Simulation summary

Within DFT (r2SCAN), MgZnTl2F6 in Fm-3m, #225 is found to have an average electron effective mass of 0.47 m_0.
CsRb2MnO4 in I-4, #82 was studied in HLE17 (remark: doubtful), where its average electron effective mass equals 5.88 m_0.